Computed values

crystal; space group; system; method; remark; ⁸⁹Y principal hyperfine coupling constant (smallest in magnitude) [MHz]; ⁸⁹Y HFC principal value (middle in magnitude) [MHz]; ⁸⁹Y principal hyperfine coupling constant (largest in magnitude) [MHz]
wurtzite AlN; P6₃mc; Ge(Al)–Y(Al) pair, charge 0, spin 1/2, about C1 symmetry, nucleus: Y with 5 N at 2.16 to 2.93 Å, part of the defect, 2.92 Å from the atom with the most spin; DFT-HSE06; "this charge is never the stable one; the isotropic part lacks core polarization"; -11.1; -12.0; -31.2
C-type O₃Y₂; -; point defect Zn(Y), charge -2, spin 1/2, on the Y site with 6 O at a mean 2.28 Å, about C1 symmetry, nucleus: Y with 6 O at 2.25 to 2.35 Å, 3.17 Å from the atom with the most spin; DFT-HSE06; "this charge is never the stable one; the isotropic part lacks core polarization"; -18.5; -19.0; -25.6